DFT results

According to optPBE-vdW, Ti2FeIr2CuGa2 [No. 115] (67% unlike-species pairs, P-4m2 ordering) has a near-Fermi-level density of states (DOS, window half-width ≈ 0.4 eV) of 0.466 states/eV per atom.

At the GGA-PBEsol level, Ti4Ir2Si3Ge [No. 8] shows a near-Fermi-level density of states (DOS, window half-width ≈ 0.4 eV) of 0.562 states/eV per atom and an energy per atom referenced to the Amm2 atomic arrangement of -0.432 meV per atom.

At the LAK level, Ti6NbAl5 [No. 10] (P = 4 GPa) shows a near-Fermi-level density of states (DOS, window half-width ≈ 0.4 eV) of 0.717 states/eV per atom.

According to HSE06, SbIr7 [No. 225] has a near-Fermi-level density of states (DOS, window half-width ≈ 0.4 eV) of 0.527 states/eV per atom.

At the WC level, ZrIrCuAl [No. 215] shows a near-Fermi-level density of states (DOS, window half-width ≈ 0.4 eV) of 0.580 states/eV per atom.

According to MS-PBEl, Ir6LiAl5 [No. 65] (+1.5% strain along [001], no Poisson relaxation) has a near-Fermi-level density of states (DOS, window half-width ≈ 0.4 eV) of 0.208 states/eV per atom.

According to BEEF-vdW, ZrPtNi3Pd [No. 9] has a near-Fermi-level density of states (DOS, window half-width ≈ 0.4 eV) of 1.038 states/eV per atom.

According to r²SCAN, W3AlN4 [No. 42] has a near-Fermi-level density of states (DOS, window half-width ≈ 0.4 eV) of 0.311 states/eV per atom.